Rb2Bi2US6 in C2/m was studied in HSE06, where its calculated band gap equals 2.69 eV.
monoclinic Ca2Cu2In in C2/c was studied in r2SCAN, where its states at the Fermi level equals 0.60 per eV per atom.
Within r2SCAN+rVV10, Rb2TlTcI8 in P2/m is found to have a volume of 42.3 Å³/atom.
tetragonal Y5PtSe4 in I4/mmm was studied in r2SCAN, where its states at Fermi level with spin-orbit coupling equals 0.45 per eV per atom.
193Ir Mössbauer spectroscopy of rhombohedral Sr2IrGa in R3m was studied in r2SCAN+rVV10, where its isomer shift against Ir metal (Ir) equals 1.27 mm/s.
RhIr2Pt in Pmm2 was studied in r2SCAN, where its states at Fermi level with spin-orbit coupling equals 1.02 per eV per atom and its cohesive energy with spin-orbit coupling equals 5.80 eV/atom.
Within r2SCAN, the 193Ir Mössbauer spectrum of Sr3MgIr2O9 in P-3m1 is found to have an isomer shift against Ir metal (Ir) of -0.12 mm/s.
rhombohedral Fr2RbAmF6 in R-3m was studied in r2SCAN, where its mean Bader charge (Fr) equals 0.93 e, its mean Bader charge (Rb) equals 0.90 e, its mean Bader charge (Am) equals 2.24 e and its mean Bader charge (F) equals -0.83 e.
Within r2SCAN, tetragonal Mg2Pd3Zn in P4/mmm is found to have an elastic constant (C11) of 183 GPa, an elastic constant (C12) of 72.7 GPa, an elastic constant (C13) of 102 GPa, an elastic constant (C33) of 143 GPa, an elastic constant (C44) of 72.9 GPa and an elastic constant (C66) of 51.1 GPa.
trigonal NiGaAtO6 in P-31c was studied in r2SCAN+U, where its formation energy equals -0.91 eV/atom.
tetragonal MnNi5S in P4/mmm was studied in r2SCAN, where its nearest neighbours (Ni–S) equals 2.23 Å and its nearest neighbours (Mn–Ni) equals 2.53 Å.
Within r2SCAN, orthorhombic HfTi5Ru6 in Immm is found to have a colour CIELAB (L*) of 81, a colour CIELAB (a*) of 0.00, a colour CIELAB (b*) of -1 and a colour CIELAB (C*) of 1.